Compound; Symmetry; Theory; Density of states N(E) averaged over approximately EF ± 0.4 eV [states/eV per atom]
Sn2Ir2Ba; I4/mmm; MS-B86bl; 0.378